1. Y6Au4AlGa (space group Cmmm): HISS calculated E_g 0.00 eV
2. V8O15 (space group P-1), +2.25% uniaxial strain along [010]: HSE06 (remark: doubtful) calculated E_g 0.36 eV
3. L10 NiFe (space group P4/mmm), +2.25% uniaxial strain along [110]: LDA (VWN) calculated E_g 0.00 eV
4. Mo2C (molybdenum hemicarbide) (space group I4/mcm): HSE06 calculated E_g 0.00 eV [experiment: MoC0.5 (alloy, β, hexagonal, P63/mmc): band gap = 0 eV (a metal, no gap)]
5. RuIr3O8 (space group Immm): PBEsol calculated E_g 0.00 eV
6. Ta2Se3 (space group P21/m), +3% isotropic strain within the (001) plane: HSE06 calculated E_g 0.00 eV
7. C4H10F4GeS2 (space group P21/c), at 3 GPa: r2SCAN+D3(BJ) calculated E_g 5.07 eV
8. CaAg2Ge2 (space group I4/mmm), +4.5% isotropic strain within the (001) plane: HSE06 calculated E_g 0.00 eV
9. ScNbN2 (space group P3m1): revTPSS calculated E_g 0.00 eV
10. Au4Hf2Se5S (space group Pm): HSEsol calculated E_g 0.55 eV
11. alpha-mercuric sulfide, at 0.5 GPa: optPBE-vdW calculated E_g 1.32 eV [experiment: HgS (hexagonal, P3121) at ambient pressure: band gap = 2.0 eV (300 K)]
12. ordered PbSe0.5Te0.5, 2D sheet, lattice fixed to that of Sn2SeTe: HSE06 calculated E_g 1.08 eV
13. Sn7Te (space group Fm-3m): LDA calculated E_g 0.00 eV
14. Sn5Ge3O8 (space group P4mm): HSE06@PBE calculated E_g 1.01 eV
15. Sr2HgPBi (space group P21/m): HISS calculated E_g 0.38 eV
16. V3Hf4Ga (space group Pmmm): r²SCAN calculated E_g 0.00 eV